Computed values

Task: estimate the r²SCAN+rVV10 shifted to the HSE06 gap result for C16H12O2S2 (space group P21/c).
Answer: refractive index at 589 nm (at 26° from c) 1.57, refractive index at 589 nm (at 19° from a) 2.25 and refractive index at 589 nm (along b) 2.29

Q: What does r²SCAN+U shifted to the HSE06 gap give for SrCo(SeO4)2 (space group R-3)?
A: The refractive index at 589 nm (across c) is 1.88 and the refractive index at 589 nm (along c) is 1.82.

Q: What does r²SCAN+rVV10 shifted to the HSE06 gap give for TlHgO (space group C2/m)?
A: The refractive index at 589 nm (along b) is 3.28, the refractive index at 589 nm (at 11° from c) is 3.47 and the refractive index at 589 nm (at 13° from a) is 3.51.

Q: What does r²SCAN shifted to the HSE06 gap give for LaRhO3 (space group Imma)?
A: The refractive index at 589 nm (along a) is 3.07, the refractive index at 589 nm (along b) is 2.98 and the refractive index at 589 nm (along c) is 3.16.

Q: What does r²SCAN shifted to the HSE06 gap give for Ba5Os3O15Cl (space group P63cm)?
A: The refractive index at 589 nm (across c) is 2.17 and the refractive index at 589 nm (along c) is 2.10.

Q: What does r²SCAN+U+rVV10 shifted to the HSE06 gap give for NH4NiPO4·6H2O (space group Pmn21)?
A: The refractive index at 589 nm (along a) is 1.53, the refractive index at 589 nm (along b) is 1.53 and the refractive index at 589 nm (along c) is 1.52.
When it is measured, the refractive index is 1.53 (at 589 nm, middle principal value).

Q: What does r²SCAN+rVV10 shifted to the HSE06 gap give for SrPa2Se6 (space group P-31m)?
A: The refractive index at 589 nm (across c) is 2.99 and the refractive index at 589 nm (along c) is 2.65.

Task: estimate the r²SCAN+rVV10 shifted to the HSE06 gap result for LiBaBi (space group P6_3/mmc).
Answer: refractive index at 589 nm (across c) 4.23 and refractive index at 589 nm (along c) 3.96

Task: estimate the r²SCAN shifted to the HSE06 gap result for IrSiS (space group P2_1).
Answer: refractive index at 589 nm (along b) 4.31, refractive index at 589 nm (at 42° from a) 4.38 and refractive index at 589 nm (at 19° from c) 4.86

Task: estimate the r²SCAN+U shifted to the HSE06 gap result for LiBaCeO3 (space group Cmcm).
Answer: refractive index at 589 nm (along a) 2.02, refractive index at 589 nm (along b) 1.96 and refractive index at 589 nm (along c) 1.96

Task: estimate the r²SCAN+rVV10 shifted to the HSE06 gap result for Rb2Mn3Se4 (space group Ibam).
Answer: refractive index at 589 nm (along a) 2.31, refractive index at 589 nm (along b) 2.31 and refractive index at 589 nm (along c) 2.24

Q: What does r²SCAN+rVV10 shifted to the HSE06 gap give for C12H11NO3 (space group P-1)?
A: The refractive index at 589 nm (at 19° from b) is 1.55, the refractive index at 589 nm (nearly perpendicular to the bc plane) is 1.95 and the refractive index at 589 nm (at 30° from c) is 2.15.

Task: estimate the r²SCAN+rVV10 shifted to the HSE06 gap result for WMoTeSe3 (space group P3m1).
Answer: refractive index at 589 nm (across c) 4.63 and refractive index at 589 nm (along c) 3.58

Q: What does r²SCAN+rVV10 shifted to the HSE06 gap give for CsCl4 (space group P2_1/c)?
A: The refractive index at 589 nm (at 42° from c) is 1.59, the refractive index at 589 nm (along b) is 2.22 and the refractive index at 589 nm (at 17° from a) is 2.34.

Q: What does r²SCAN shifted to the HSE06 gap give for Cs3Rb2NpO6 (space group C2/m)?
A: The refractive index at 589 nm (along a) is 1.87, the refractive index at 589 nm (along b) is 1.87 and the refractive index at 589 nm (perpendicular to the ab plane) is 1.90.

Task: estimate the r²SCAN+U+rVV10 shifted to the HSE06 gap result for RbSrMnBr5 (space group C2/c).
Answer: refractive index at 589 nm (nearly perpendicular to the bc plane) 1.71, refractive index at 589 nm (along b) 1.72 and refractive index at 589 nm (at 5° from c) 1.73

Q: What does r²SCAN+rVV10 shifted to the HSE06 gap give for CsAuBr2Cl (space group I4/mmm)?
A: The refractive index at 589 nm (across c) is 1.19 and the refractive index at 589 nm (along c) is 2.11.

Q: What does r²SCAN+U shifted to the HSE06 gap give for PbCu2MnCl6 (space group R-3)?
A: The refractive index at 589 nm (across c) is 2.04 and the refractive index at 589 nm (along c) is 1.93.

Q: What does r²SCAN+U shifted to the HSE06 gap give for Ca2MgFeSi4O12 (space group C2)?
A: The refractive index at 589 nm (at 36° from c) is 1.71, the refractive index at 589 nm (along b) is 1.72 and the refractive index at 589 nm (at 52° from a) is 1.74.

Task: estimate the r²SCAN+rVV10 shifted to the HSE06 gap result for BaPtS6 (space group P-1).
Answer: refractive index at 589 nm (at 26° from b) 2.24, refractive index at 589 nm (at 19° from a) 2.57 and refractive index at 589 nm (at 16° from c) 2.85

Task: estimate the r²SCAN shifted to the HSE06 gap result for Ba2PoO4 (space group I4/mmm).
Answer: refractive index at 589 nm (across c) 2.29 and refractive index at 589 nm (along c) 2.36

Q: What does r²SCAN+rVV10 shifted to the HSE06 gap give for HgGeF3 (space group P-1)?
A: The refractive index at 589 nm (at 3° from c) is 3.47, the refractive index at 589 nm (at 55° from a) is 1.76 and the refractive index at 589 nm (at 32° from b) is 2.16.

Q: What does r²SCAN+rVV10 shifted to the HSE06 gap give for YSe3 (space group C2)?
A: The refractive index at 589 nm (at 35° from c) is 2.91, the refractive index at 589 nm (at 36° from a) is 3.40 and the refractive index at 589 nm (along b) is 3.45.

Task: estimate the r²SCAN+rVV10 shifted to the HSE06 gap result for HgNp2I6 (space group P-31m).
Answer: refractive index at 589 nm (across c) 2.19 and refractive index at 589 nm (along c) 2.12